Computed values

CaGaP (space group Cmcm), temperature: 300 | r2SCAN | 4-phonon to total scattering rate ratio for heat-carrying modes (phonon BTE, r2SCAN, 300 K): 4.5 % | r2SCAN BTE mean free path Λ_50 at 50% thermal conductivity accumulation at 300 K: 33.1 nm
orthorhombic Li3La2Ni2 (space group Cmmm) | r2SCAN | formation enthalpy: -0.1 eV/atom
Ga2SiS (space group I-42d) | HSE06 | calculated bandgap energy: 2.1 eV
CuIn5Te8 (space group C2) | r2SCAN+rVV10 | elastic shear modulus: 16 GPa | modulus of elasticity: 42 GPa
orthorhombic YAlTe3 (space group Ama2) | r2SCAN+rVV10 | net magnetic moment μ: 0.0 μB/atom
monoclinic V8Mo4Cr (space group C2/m) | linear response in r2SCAN | EPC constant λ (r2SCAN, SOC-corrected where applicable): 0.65
orthorhombic KCeAuS3 (space group Cmcm) | HSE06 | calculated min. direct gap: 1.95 eV
monoclinic La5N4Cl (space group C2/m) | vdW-DF3-opt2 | formation enthalpy: -1.6 eV/atom